Computed values

reaction Nb(N(CH3)2)5(g) + 2 SiH4(g) → NbSi2(s) + 5 HCN(g) + 13/2 H2(g) + 5 CH4(g) / CCSD(T) with measured sublimation enthalpies and rev-vdW-DF2's formation energy of the solid / reaction enthalpy ΔH at T = 298 K 2.00 eV
reaction 3 RhF6(g) + 17 SiH3Cl(g) → Rh3Si4(s) + 9/2 SiF4(g) + 17/2 SiCl2(g) + 51/2 H2(g) / ωB97M(2) with measured sublimation enthalpies and rev-vdW-DF2's formation energy of the solid (remark: the same calculation in ωB97M-V missed its lab check) / reaction enthalpy ΔH at T = 298 K -46.47 eV
reaction MoH2(EtCp)2(g) + 7 HCHO(g) → Mo(s) + 7 C2H2(g) + 7 CO(g) + 10 H2(g) / ωB97M(2) with measured sublimation enthalpies (remark: the same calculation in ωB97M-V missed its lab check) / reaction enthalpy ΔH at T = 298 K 15.82 eV
reaction RuCp2(g) + 9 O2(g) → Ru(s) + 8 CO2(g) + 2 CO(g) + 5 H2(g) / ωB97M(2) with measured sublimation enthalpies (remark: the same calculation in ωB97M-V missed its lab check) / reaction enthalpy ΔH at T = 298 K -36.20 eV
the reaction Ir(MeCp)(chd)(g) + 9/2 H2(g) → Ir(s) + 6 C2H4(g), chd: 1,3-cyclohexadiene / ωB97M-V with measured sublimation enthalpies (remark: this method missed its lab check) / reaction enthalpy ΔH at T = 298 K 0.88 eV
the reaction Ni(Me-amd)2(g) + 2/3 Si3H8(g) → NiSi2(s) + HMe-amd(g) + CH3NCCH2(g) + CH2NH(g) + 8/3 H2(g), HMe-amd: N,N'-dimethylacetamidine, Me-amd: N,N'-dimethylacetamidinate / ωB97M(2) with measured sublimation enthalpies and rev-vdW-DF2's formation energy of the solid (remark: the same calculation in ωB97M-V missed its lab check) / reaction enthalpy ΔH at T = 298 K 0.56 eV
reaction 15 AlH3(N(CH3)3)(g) + 2 IrF6(g) → Ir2Al9(s) + 6 AlHF2(g) + 15 N(CH3)3(g) + 39/2 H2(g) / ωB97M(2) with measured sublimation enthalpies and rev-vdW-DF2's formation energy of the solid (remark: the same calculation in ωB97M-V missed its lab check) / reaction enthalpy ΔH at T = 298 K -31.02 eV
reaction Rh(acac)3(g) + 9 HCOOH(g) → Rh(s) + 24 CO(g) + 39/2 H2(g), acac: acetylacetonate / ωB97M-V with measured sublimation enthalpies (remark: this method missed its lab check) / reaction enthalpy ΔH at T = 298 K 20.05 eV